First-principles data

a single Cu adatom on one layer of pseudomorphic Pt on Ru(0001)
functional: transition-state theory on RPBE with r²SCAN+rVV10's prefactor
remark: not checked against measurements; the added element's arrangement is assumed; only a scale, as the barrier is under 3 kT
hop frequency per pathway in the easiest direction at 250 °C: 1.7e+11 s⁻¹
hop frequency per pathway in the easiest direction at 400 °C: 3e+11 s⁻¹

single Ru adatom on the Cu(100) surface whose outermost layer is one-quarter Si
functional: transition-state theory on r²SCAN+rVV10
remark: not checked against measurements; the adatom is metastable, as it's lower once it enters or rearranges the surface; functionals disagree on its spin; the added element's arrangement is assumed
hop frequency per pathway in the easiest direction at 25 °C: 1.6e-13 s⁻¹
hop frequency per pathway in the easiest direction at 100 °C: 2e-08 s⁻¹
hop frequency per pathway in the easiest direction at 250 °C: 0.013 s⁻¹
hop frequency per pathway in the easiest direction at 400 °C: 23 s⁻¹